DFT results

Task: estimate the PBEsol on r²SCAN geometries result for Al on Ni's site in amorphous Ni50Ta50 (mean over sites) (remark: the same calculation in r2SCAN missed its lab check; a learned potential made the glass; only 2 sites gave a value; sites were chosen for an easy hop of the host's atom).
Answer: ΔEa vs Ni self-diffusion, vacancy hop (barrier difference − binding) 0.23 eV